Formula  Space group  Theory  Result  experimental value
In2Na2S6Si  Cc  r²SCAN  computed VBM–CBM gap 2.85 eV  band gap 3.27 eV (monoclinic)
langasite-type Ga5HfLa3O14  -  r²SCAN  average Bader charge of La 2.24 e; average Bader charge of Ga 1.92 e; average Bader charge of Hf 2.70 e; average Bader charge of O -1.36 e  -